Simulation summary

According to r²SCAN, B substituting for N (B_N) in BaCo2N2 in I4/mcm (1-in-12 replacement) has a DOS within ~0.4 eV of EF of 0.368 states/eV per atom.
At the HSE level, CsLiMnTe2 in I-4m2 (remark: not the ground state) shows a calculated max. energy gap near EF of 2.267 eV, a calculated electronic gap between occupied and empty levels of 2.267 eV and a maximum site-projected spin moment of 4.650 μB.
According to HSE, Sr2CoZnO2Se2 in Cm has a calculated max. energy gap near EF of 3.039 eV, a calculated electronic gap between occupied and empty levels of 3.039 eV and a maximum site-projected spin moment of 2.421 μB.
At the GGA-PBEsol level, a (10-10) slab of Sc2Pt3Sn in P-3m1 (8.0 Å thick film) shows a DOS within ~0.2 eV of EF of 0.526 states/eV per atom.
According to r²SCAN, a neutral Se vacancy in a sheet of Sn3S4Se2 (36-atom cell) (remark: doubtful) has a net spin magnetization integrated over the cell of 0.500 μB and a maximum site-projected spin moment of 0.047 μB.
At the DFT-LDA level, Hg substituting for Al (Hg_Al) (next to 6 Al and 6 Ti) in HfGa2-type TiAl2 (1-in-16 replacement) (remark: doubtful: it includes the strain energy of another functional's geometry) shows a substitution energy E_sub of 0.1 eV.
According to GGA-PBEsol, a (110) slab of Ca5Au4Ge in P4/mmm (5.0 Å thick film) (remark: doubtful) has a DOS within ~0.2 eV of EF of 0.586 states/eV per atom.
According to GGA-PBEsol, Ni4Cu3 in I4/mmm has a DOS within ~0.4 eV of EF of 1.170 states/eV per atom, an electron spin polarization in an energy window around EF of -39.86 % and a maximum site-projected spin moment of 0.438 μB.
According to r²SCAN, a (101) film of NbPd (about 9 Å thick ({111} on the underlying cubic axes), with Cd for the outermost Nb) has a DOS within ~0.2 eV of EF of 0.700 states/eV per atom.
According to r²SCAN, a neutral In-on-Ag antisite (In_Ag) (6-fold site) in Sr3Ag8In3 in C2/m (periodic cell with 28 atoms) has a mean radial shift ⟨Δr⟩ of the defect's first neighbours (negative if inward) of 0.037 Å and a greatest distance moved by any host atom of 0.108 Å.
At the HSEsol level, a (010) film of Mg5Rh6Bi (approximately 13 Å thick, {110} in cubic notation, with lithium replacing the outermost magnesium) shows a DOS within ~0.2 eV of EF of 0.424 states/eV per atom.
According to r²SCAN, CaMg6Y2 in P6/mmm has a V/N of 27 A^3/atom.